We ran DD-PBE0 on Cd3AsCl3 (#6) and found that its calculated minimum direct band gap is 2.293 eV.
When AuRh2Y3 (#123) is calculated with r²SCAN (remark: doubtful: it includes the strain energy of another functional's geometry), the ΔEf is -0.91 eV/atom.